Task: estimate the r²SCAN+rVV10 result for Ni2TaTe2 (Pnma, #62).
Answer: ρ_calc 9.27 g/cc, energy relative to competing phases 4 meV/atom, E_coh per atom 4.98 eV per atom and total density of states (TDOS) at E_F 0.47 per eV per atom

Task: estimate the DFT (r2SCAN) result for Hf24Si7CO64 (P-42m, #111).
Answer: ρ_calc 9.12 g/cc, energy relative to competing phases 79 meV/atom and E_coh per atom 7.42 eV per atom

Q: What does DFT (r2SCAN) give for Al4Fe3Mn (P4/mmm, #123)?
A: The ρ_calc is 5.26 g/cc, the energy relative to competing phases is 6 meV/atom, the E_coh per atom is 4.21 eV per atom and the total density of states (TDOS) at E_F is 0.40 per eV per atom.

Task: estimate the r²SCAN+rVV10 result for carbon diselenide (CSe2) (Cmce, #64) (no spin).
Answer: ρ_calc 3.33 g/cc and E_coh per atom 3.67 eV per atom

Task: estimate the r²SCAN+rVV10 result for HgCd2Se3 (Cc).
Answer: ρ_calc 6.41 g/cc, energy relative to competing phases 12 meV/atom and E_coh per atom 2.47 eV per atom

Task: estimate the r²SCAN0 result for Ba16O15F (Im-3m, #229).
Answer: ρ_calc 6.07 g/cc and energy relative to competing phases 18 meV/atom

Task: estimate the DFT (r2SCAN) result for Mn (I-43m).
Answer: ρ_calc 6.38 g/cc, energy relative to competing phases 119 meV/atom, E_coh per atom 3.11 eV per atom and total density of states (TDOS) at E_F 0.92 per eV per atom
When it is measured, the density is 7300 kg/m³ (complex cubic, 293 K) and the cohesive energy is 2.98 eV per atom (α, 0 K).

Q: What does DFT (r2SCAN) give for AlRh5Mn6 (Cmmm, #65)?
A: The ρ_calc is 8.75 g/cc, the energy relative to competing phases is 38 meV/atom, the E_coh per atom is 4.69 eV per atom and the total density of states (TDOS) at E_F is 0.44 per eV per atom.

Task: estimate the DFT (r2SCAN) result for HfTlF5 (P21/c, #14).
Answer: ρ_calc 7.65 g/cc, energy relative to competing phases -19 meV/atom and E_coh per atom 5.35 eV per atom

Q: What does DFT (r2SCAN) give for TiZr3C2 (R3m, #160)?
A: The ρ_calc is 5.88 g/cc, the energy relative to competing phases is 56 meV/atom, the E_coh per atom is 6.85 eV per atom and the total density of states (TDOS) at E_F is 0.55 per eV per atom.

Q: What does DFT (r2SCAN) give for Ta2Ru3Sn2 (R3m)?
A: The ρ_calc is 12.28 g/cc, the energy relative to competing phases is -63 meV/atom and the E_coh per atom is 6.26 eV per atom.

Task: estimate the DFT (r2SCAN) result for Cu2PS4 (I-42m, #121).
Answer: ρ_calc 3.49 g/cc, energy relative to competing phases -3 meV/atom, E_coh per atom 3.61 eV per atom and total density of states (TDOS) at E_F 0.69 per eV per atom

Task: estimate the hybrid DFT (HSE06) result for VTa8La7O8N16 (P1, #1).
Answer: ρ_calc 8.94 g/cc and energy relative to competing phases 92 meV/atom

Task: estimate the r²SCANh result for SnIn8Cu7S16 (I-4, #82).
Answer: ρ_calc 4.65 g/cc and energy relative to competing phases 83 meV/atom

Task: estimate the r²SCAN+rVV10 result for thallous sulfide (Tl2S) (P-3m1, #164).
Answer: ρ_calc 8.13 g/cc, energy relative to competing phases 18 meV/atom, E_coh per atom 3.00 eV per atom and total density of states (TDOS) at E_F 0.06 per eV per atom
Experiment gives Tl2S (R-3) a cohesive energy of 2.52 eV per atom (heats of formation). Experiment gives Tl2S (carlinite, R-3) a density of 8.39 g/cm³ (single crystal).

Task: estimate the DFT (r2SCAN) result for YSi3 (I4/mmm, #139).
Answer: ρ_calc 4.07 g/cc, energy relative to competing phases 161 meV/atom, E_coh per atom 4.85 eV per atom and total density of states (TDOS) at E_F 0.34 per eV per atom